{"formula": "AuAgPd2Sc2", "sg": "Amm2, orthorhombic", "xc": "LDA", "remark": "doubtful: it includes the strain energy of another functional's geometry", "mixing enthalpy with respect to I4mm ScPdAg and I4mm ScPdAu [meV atom⁻¹]": -6.149}